Simulation summary

At the r2SCAN+rVV10 level, monoclinic Ca2FeGaO6 (P2_1/c) shows a ΔEf of -2.39 eV atom⁻¹.
At the r2SCAN+U level, orthorhombic CaMn2O4 (Fddd) shows a ΔEf of -2.42 eV atom⁻¹.